Computed values

| crystal | symmetry | system | theory | remark | surface energy [J/m2] | observed |
|---|---|---|---|---|---|---|
| (0001) hexagonal Hf3Sb surface | #194 | 7.7 Å thick | DFT (PBEsol) | doubtful: it includes the strain energy of another functional's geometry | 1.40 | - |
| (10-10) rhombohedral Li4SrP2 surface | #166 | 6.1 Å thick | DFT (PBE) | doubtful: it includes the strain energy of another functional's geometry | 0.97 | - |
| (11-20) rhombohedral CoCu surface | #166 | 5.0 Å thick | DFT (PBE) | - | 1.95 | - |
| (11-20) rhombohedral ScGaO3 surface | #161 | 7.8 Å thick | DFT (PBE) | - | 1.26 | - |
| (11-20) hexagonal CuAl2SiN4 surface | #187 | 4.7 Å thick | DFT (PBEsol) | - | 2.04 | - |
| (11-20) trigonal HgZnSSe surface | #156 | 8.0 Å thick | DFT (PBE) | doubtful: it includes the strain energy of another functional's geometry | 0.12 | - |
| (010) orthorhombic InGaAsSb surface | #25 | 6.6 Å thick | PET-OMAD-S (machine-learned potential) | - | 0.52 | - |
| (11-20) trigonal InGaNAs surface | #156 | 3.7 Å thick | PET-OMat-S (machine-learned potential) | - | -0.08 | - |
| (001) rock-salt LuS surface | - | 13.3 Å thick | DFT (PBEsol) | - | 0.66 | - |
| (110) InP surface | - | 10.5 Å thick | PBE+D3 | doubtful: it includes the strain energy of another functional's geometry | 0.75 | surface energy = 0.86 J/m² (single crystal, (110) face, indentation bend fracture) |
| (110) rock-salt PbS surface | - | 6.3 Å thick | SevenNet-l3i5 (machine-learned potential) | - | 0.53 | - |
| (100) tetragonal LaCuOTe surface | #129 | 8.3 Å thick | DFT (PBEsol) | - | 0.68 | - |
| (11-20) rhombohedral GaAlO3 surface | #148 | 7.4 Å thick | DFT (PBE) | - | 1.52 | - |
| (001) cubic MnSe2 surface | #205 | 5.8 Å thick | PET-OMat-S (machine-learned potential) | not the ground state | 0.42 | - |
| (110) tetragonal TiCo2Al2 surface | #107 | 6.0 Å thick | MACE-MPA-0 (machine-learned potential) | - | 1.83 | - |
| Al3NPAs | P3m1 | (11-20) surface, 3.7 Å film | PET-OMat-S (machine-learned potential) | - | 0.25 | - |
| (010) monoclinic RuVO4 surface | #14 | 7.2 Å thick | DFT (PBEsol) | - | 1.25 | - |
| (10-10) rhombohedral PbSnS2 surface | #166 | 7.3 Å thick | DFT (PBEsol) | doubtful: it includes the strain energy of another functional's geometry | 0.34 | - |
| (11-20) rhombohedral ordered Sc0.75In0.25N surface | #166 | 6.5 Å thick | PET-OMAD-S (machine-learned potential) | - | 2.34 | - |
| (110) rock-salt SnSe surface | - | 6.4 Å thick | r2SCAN meta-GGA | doubtful: it includes the strain energy of another functional's geometry | 0.50 | - |
| (11-20) CuPt-type Ga0.5In0.5As surface | - | 8.3 Å thick | MACE-MPA-0 (machine-learned potential) | - | 0.45 | - |
| (001) tetragonal TiNbN2 surface | #141 | 6.4 Å thick | optB88-vdW | doubtful: it includes the strain energy of another functional's geometry | 1.62 | - |
| wurtzite GaN | P63mc | (10-10) surface, 8.3 Å film | PET-OMAD-S (machine-learned potential) | - | 1.69 | - |
| (100) orthorhombic ordered W0.5Mo0.5 surface | #65 | 7.8 Å thick | DFT (PBE) | doubtful: it includes the strain energy of another functional's geometry | 3.87 | - |